First-principles data

tetragonal SrRu2Si2 [#139] by DFT (r2SCAN) => unscreened free-electron (Drude) plasma energy 2.95 eV, smallest eigenvalue of the unscreened plasma frequency tensor 2.58 eV, lowest plasmon excitation energy 16.93 eV, solar absorptance at zero transmittance 52 %, light transmittance τv of a 10 nm layer 37 %, hyperbolic bandwidth 0.00 eV
tetragonal dicalcium manganate (Ca2MnO4) [#139] by hybrid DFT (HSE06) => max. abs. magnetic moment per Mn atom (within atomic spheres) 2.50 Bohr magnetons [experiment: ordered moment 2 μB (tetragonal, for Mn, 4.2 K)]